Q: What does r2SCAN+rVV10 give for Zn₄As₂Se (space group C2)?
A: The cell volume per atom is 20.5 Å^3/atom.

Q: What does r2SCAN+rVV10 give for Hg₂GeBi₄ (space group Pm)?
A: The cell volume per atom is 31.5 Å^3/atom.